First-principles data

compound	symmetry	case	functional	energy of cleavage [J m⁻²]
NbWSe4	C2/m, No. 12	two-dimensional crystal, 1 layer	r2SCAN+D3(BJ)	0.47
graphite (C)	P63/mmc, No. 194	two-dimensional crystal, 2 layers	rev-vdW-DF2	0.39
2H-TaS2	-	two-dimensional crystal, 4 layers	PBE+D3(BJ)	0.59
BiSbSTe2	R3m, No. 160	two-dimensional crystal, 2 layers	PET-OMAD-S+D3(BJ) (machine-learned potential)	0.69